DFT results

According to Boltzmann transport at a constant relaxation time (r2SCAN's bands fitted to HSE06's, with spin-orbit coupling), B$_2$O$_3$ (Pbcn) (temperature: 300, bands: hse06, doping: 19) has a CRTA Seebeck coefficient α at n$_h$ = 10¹⁹ cm⁻³ and T = 300 K of 611 μV K⁻¹, a transport effective mass at a hole density of 10¹⁹ cm⁻³ and 300 K of 3.02 m₀, a N$_v$*K* for 10¹⁹ holes/cm³ at T = 300 K of 7.5, a p-type PF_max (300 K, τ = 10 fs) of 43.9 μW/(cm K²), a p-type PF_max (best axis, 300 K, τ = 10 fs) of 79.0 μW/(cm K²) and a peak σS² along the most favourable axis relative to σS² along the least favourable axis at equal p-type doping (300 K) of 4.4. According to DFT-PBEsol, Tb$_5$YN$_4$ (P$\bar{3}$m1) (remark: 4f moments left out; the magnetic order is undecided) has a maximum on-site magnetic moment of 0.35 μB, a saturation magnetisation μ_0M_s of 0.00 T, an absolute spin polarisation at the Fermi level of 0.00 % and a FM stabilisation energy against the most favourable competing order of -1 meV per magnetic atom. According to DFT-r2SCAN, Ti$_2$NiAl$_4$Si (Pmmm) (spin-orbit: if heavy) has a ρ$_{ph}$(300 K) along the best-conducting direction (r2SCAN, SOC-corrected where applicable) of 11.88 μΩ cm, a ratio of worst-direction to best-direction resistivity in r2SCAN, after any SOC correction of 2.24, a Ziman resistivity ρ$_e$-ph at T = 77 K (r²SCAN plus SOC correction, if any) of 1.87 μΩ cm, a temperature coefficient of the phonon-limited resistivity at 300 K (r2SCAN, with any spin-orbit correction) of 0.396 % per K, an electron Drude lifetime τ$_D$ at T = 300 K from r2SCAN, with spin–orbit correction if any of 17.2 fs and a ħω_p (r2SCAN, incl. any SOC correction) of 4.00 eV. According to PBEsol+U+V (U and V by linear response), GdMn2O5 (Pbam) (element: Mn) has an E$_g$ (PBEsol+U+V) of 2.14 eV. According to DFT-r2SCAN, LiC$_6$ (Cmmm) has a bulk resistivity at room temperature of 5.5 μΩ cm. In the lab, LiC6 (P6/mmm) shows a resistivity of 10 μΩ cm (along a, 298 K, conductivity, stage 1 intercalated graphite). According to perturbation theory (r2SCAN), ordered Sn$_{0.5}$Ge$_{0.5}$Se$_2$ (P4$_1$22) (temperature: 900, bands: hse06, carriers: holes, doping: 19) has a high-frequency dielectric constant used as input to AMSET of 10.0. At the DFT-HSE06 level, Al2TiO5 (Pbam) shows a calculated band gap of 3.02 eV. According to B3LYP, KAlTi$_7$O$_{16}$ (Pm) has a volume per atom of 15.6 Å³/atom.